Formula  Symmetry  Case  Functional  Remark  Result
Re2SSe2Te  P-1  Cr substituting for Re (next to 3 Re, 1 S, 3 Se and 2 Te), 1 in 12  LDA  -  total spin moment per cell 0.996 μ_B; largest local spin magnetic moment μ_spin 0.982 μ_B
tetragonal ordered Rb2S0.5Se0.5  P4/mmm  Cl_S, doped with 12.5% chlorine  HSE06  doubtful  total spin moment per cell 1 μ_B
rhombohedral ScInS2  R-3m  Cd_In, 1 in every 7 substituted  r2SCAN  doubtful  total spin moment per cell 0.480 μ_B; largest local spin magnetic moment μ_spin 0.134 μ_B
tetragonal CaB2H8  P4_2/m  Y_Ca, 1 in every 4 substituted  LDA  -  total spin moment per cell 0.986 μ_B; largest local spin magnetic moment μ_spin 0.324 μ_B
beta-NaFeO2-type magnesium silicon nitride  -  Be_Si, 1 in every 8 substituted  TASK  -  total spin moment per cell 1.998 μ_B; largest local spin magnetic moment μ_spin 0.474 μ_B
tetragonal Cs2ScCl5  P4/mmm  Se_Cl (6-fold site), 1 in every 20 substituted  PBEsol  -  total spin moment per cell 1 μ_B; largest local spin magnetic moment μ_spin 0.312 μ_B
tetragonal palladium(IV) fluoride (PdF4)  I4_1md  Au_Pd, 1 in every 8 substituted  r²SCAN+D3(BJ)-ATM  -  total spin moment per cell 1 μ_B; largest local spin magnetic moment μ_spin 0.394 μ_B
Cu2SiS3  Fdd2  I substituting for S (site 3 of 3), 1 in 12  PBEsol  doubtful: the moment doesn't fit the electron count, so bands are partly filled on this k-mesh  total spin moment per cell 0.863 μ_B; largest local spin magnetic moment μ_spin 0.128 μ_B
β-nickel(II) oxalate  -  V_C (q = 0), 28-atom simulation cell  SCAN+rVV10  not the ground state  total spin moment per cell 8 μ_B; largest local spin magnetic moment μ_spin 1.728 μ_B
rhombohedral KRhO2  R-3m  N_O, doped with 12.5% nitrogen  TASK  -  total spin moment per cell 0.999 μ_B; largest local spin magnetic moment μ_spin 0.328 μ_B
tetragonal Li2MnSnSe4  I-4  V_Sn (q = 0), 32-atom simulation cell  r²SCAN+rVV10  -  total spin moment per cell 0.001 μ_B; largest local spin magnetic moment μ_spin 4.133 μ_B
wolframite-type nickel(II) molybdate  -  Se_Ni, 1 in every 4 substituted  PBEsol  not the ground state  total spin moment per cell 4 μ_B; largest local spin magnetic moment μ_spin 1.290 μ_B
trigonal ordered Mg0.25Cd0.25Zn0.5Se  P3m1  Bi_Zn (site 1 of 2), 1 in every 8 substituted  PBEsol  doubtful: the moment doesn't fit the electron count, so bands are partly filled on this k-mesh  total spin moment per cell 0.667 μ_B; largest local spin magnetic moment μ_spin 0.183 μ_B
monoclinic RbBe2F5  C2  H_i (q = 0), 32-atom simulation cell  r²SCAN+rVV10  -  total spin moment per cell 1 μ_B; largest local spin magnetic moment μ_spin 0.773 μ_B
monoclinic CaMgPO4F  C2/c  V_Mg (q = 0), 48-atom simulation cell  HLE16  -  total spin moment per cell 2 μ_B; largest local spin magnetic moment μ_spin 0.366 μ_B
orthorhombic chromium(V) fluoride (CrF5)  Pbcm  Ta_Cr, 1 in every 4 substituted  optB88-vdW  -  total spin moment per cell 3 μ_B; largest local spin magnetic moment μ_spin 0.932 μ_B
gamma-gallium(II) selenide  R3m  Li_Se (site 2 of 2), 1 in every 14 substituted  PBEsol  doubtful: the moment doesn't fit the electron count, so bands are partly filled on this k-mesh  total spin moment per cell 0.757 μ_B; largest local spin magnetic moment μ_spin 0.136 μ_B
orthorhombic ordered PbSe0.25Te0.75  Pmmm  V_Pb (q = 0) (site 3 of 3), 32-atom simulation cell  r2SCAN  doubtful: the moment doesn't fit the electron count, so bands are partly filled on this k-mesh  total spin moment per cell 1.004 μ_B; largest local spin magnetic moment μ_spin 0.230 μ_B
Cs4CdZnPb2  C2/m  Ag substituting for Cd, 1 in 4  r2SCAN  -  total spin moment per cell 1 μ_B; largest local spin magnetic moment μ_spin 0.086 μ_B
HfZr2PtSe8  P2/m  As substituting for Se (next to 2 Pt and 1 Zr), 1 in 16  rev-vdW-DF2  doubtful  total spin moment per cell 0.162 μ_B; largest local spin magnetic moment μ_spin 0.029 μ_B
cubic FeZrF6  -  V_Fe (q = 0), 32-atom simulation cell  r2SCAN  -  total spin moment per cell 14 μ_B; largest local spin magnetic moment μ_spin 4.036 μ_B
Sr2AlO3H  I4mm  neutral Al vacancy, 35-atom cell  r2SCAN  -  total spin moment per cell 3 μ_B; largest local spin magnetic moment μ_spin 0.657 μ_B
muriate of potash (KCl)  -  V_Cl (q = 0), 32-atom simulation cell  PBEsol  -  total spin moment per cell 1.001 μ_B; largest local spin magnetic moment μ_spin 0.010 μ_B
orthorhombic AuAl  Pnma  Fe_Au, doped with 12.5% iron  PBEsol  doubtful  total spin moment per cell 1.168 μ_B
monoclinic SrGeBr4  C2  Li_Ge, 1 in every 6 substituted  r²SCAN+rVV10  -  total spin moment per cell 1 μ_B; largest local spin magnetic moment μ_spin 0.236 μ_B
orthorhombic calcium titanium oxide (CaTiO3)  Imma  V_O (q = 0) (4-fold site), 40-atom simulation cell  SCAN+rVV10  doubtful: the moment doesn't fit the electron count, so bands are partly filled on this k-mesh  total spin moment per cell 1.699 μ_B; largest local spin magnetic moment μ_spin 0.261 μ_B
rhombohedral SrCaPI  R3m  La_Ca, 1 in every 7 substituted  r2SCAN  doubtful  total spin moment per cell 0.272 μ_B; largest local spin magnetic moment μ_spin 0.028 μ_B
sillimanite (Al2SiO5)  -  Ni_Al (6-fold site), 1 in every 8 substituted  PBEsol  -  total spin moment per cell 1 μ_B; largest local spin magnetic moment μ_spin 0.782 μ_B
CaCrF5  C2/c  Lu substituting for Ca, 1 in 4  r2SCAN  -  total spin moment per cell 13 μ_B; largest local spin magnetic moment μ_spin 2.801 μ_B
CdBi2PbO6  R3  N substituting for O (site 1 of 2), 1 in 24  HSE06  -  total spin moment per cell 1 μ_B; largest local spin magnetic moment μ_spin 0.722 μ_B
pseudolyonsite (copper(II) orthovanadate)  -  W_V, 1 in every 4 substituted  TASK  not the ground state  total spin moment per cell 5 μ_B; largest local spin magnetic moment μ_spin 0.611 μ_B
Sr2SbSnAs  P-1  Ge substituting for As, 1 in 6  r2SCAN  -  total spin moment per cell 1 μ_B; largest local spin magnetic moment μ_spin 0.206 μ_B